First-principles data

- isolated system of one neutral cobalt atom and one neutral thallium atom, b = 0 trajectory on the lowest electronic state found, as a function of relative translational energy: scalar-relativistic MP2 (remark: not checked against measurements; lacks spin-orbit coupling, which matters here) minimum internuclear distance at a collision energy of 100 eV 1.139 Å
- isolated system of one neutral sodium atom and one neutral manganese atom, b = 0 trajectory on the lowest electronic state found, as a function of relative translational energy: scalar-relativistic LDA (remark: not checked against measurements) minimum internuclear distance at a collision energy of 1000 eV 0.4127 Å, minimum internuclear distance at a collision energy of 3000 eV 0.2651 Å
- isolated system of one neutral oxygen atom and one neutral barium atom, b = 0 trajectory on the lowest electronic state found, as a function of relative translational energy: scalar-relativistic PBE0 (remark: not checked against measurements) minimum internuclear distance at a collision energy of 1000 eV 0.4767 Å, minimum internuclear distance at a collision energy of 3000 eV 0.3117 Å
- isolated system of one neutral hydrogen atom and one neutral gold atom, b = 0 trajectory on the lowest electronic state found, as a function of relative translational energy: scalar-relativistic LDA (remark: not checked against measurements) minimum internuclear distance at a collision energy of 1000 eV 0.2261 Å, minimum internuclear distance at a collision energy of 3000 eV 0.1319 Å
- isolated system of one neutral silicon atom and one neutral cesium atom, b = 0 trajectory on the lowest electronic state found, as a function of relative translational energy: scalar-relativistic ωB97M-V (remark: not checked against measurements) minimum internuclear distance at a collision energy of 1000 eV 0.566 Å, minimum internuclear distance at a collision energy of 3000 eV 0.379 Å
- an isolated pair of neutral Sn and Hf atoms, lowest electronic state found, head-on collision, by centre-of-mass energy: scalar-relativistic PBE0 (remark: not checked against measurements) minimum internuclear distance at a collision energy of 300 eV 0.978 Å, minimum internuclear distance at a collision energy of 1000 eV 0.734 Å, minimum internuclear distance at a collision energy of 3000 eV 0.541 Å
- isolated system of one neutral silver atom and one neutral cesium atom, b = 0 trajectory on the lowest electronic state found, as a function of relative translational energy: scalar-relativistic Hartree-Fock (remark: not checked against measurements) minimum internuclear distance at a collision energy of 1000 eV 0.733 Å, minimum internuclear distance at a collision energy of 3000 eV 0.528 Å
- isolated system of one neutral phosphorus atom and one neutral strontium atom, b = 0 trajectory on the lowest electronic state found, as a function of relative translational energy: scalar-relativistic PBE0 (remark: not checked against measurements) minimum internuclear distance at a collision energy of 1000 eV 0.523 Å, minimum internuclear distance at a collision energy of 3000 eV 0.3458 Å
- neutral Ge atom interacting with a second neutral Ge atom in vacuum, b = 0 trajectory on the lowest electronic state found, as a function of relative translational energy: scalar-relativistic LDA (remark: not checked against measurements) minimum internuclear distance at a collision energy of 1000 eV 0.580 Å, minimum internuclear distance at a collision energy of 3000 eV 0.4043 Å
- an isolated pair of neutral F and Kr atoms, lowest electronic state found, head-on collision, by centre-of-mass energy: scalar-relativistic LDA (remark: not checked against measurements) minimum internuclear distance at a collision energy of 1000 eV 0.4344 Å, minimum internuclear distance at a collision energy of 3000 eV 0.2836 Å
- isolated system of one neutral technetium atom and one neutral mercury atom, b = 0 trajectory on the lowest electronic state found, as a function of relative translational energy: scalar-relativistic LDA (remark: not checked against measurements) minimum internuclear distance at a collision energy of 1 eV 2.152 Å, minimum internuclear distance at a collision energy of 3 eV 1.997 Å, minimum internuclear distance at a collision energy of 10 eV 1.769 Å, minimum internuclear distance at a collision energy of 30 eV 1.515 Å, minimum internuclear distance at a collision energy of 100 eV 1.223 Å, minimum internuclear distance at a collision energy of 300 eV 0.978 Å
- isolated system of one neutral ruthenium atom and one neutral xenon atom, b = 0 trajectory on the lowest electronic state found, as a function of relative translational energy: scalar-relativistic MP2 (remark: not checked against measurements; less sure, as one determinant describes the pair poorly) minimum internuclear distance at a collision energy of 1000 eV 0.718 Å